According to HSE06, Cs2AgCl4 (Cmmm, orthorhombic) has a magnetic moment per atom of 0.00 μB per atom.